Calculated properties

r2SCAN run on Bi2O2(BO3) [Cmc21] finished: plasma frequency ωp = 2.18 eV, root-mean-square Fermi velocity = 2.91 ×10⁵ m/s, resistivity–mean free path product (ρλ) = 30.9 ×10⁻¹⁶ Ω m², minimum plasma frequency = 1.23 eV, ωp,max = 2.98 eV, ρλ product along the best axis = 15.6 ×10⁻¹⁶ Ω m²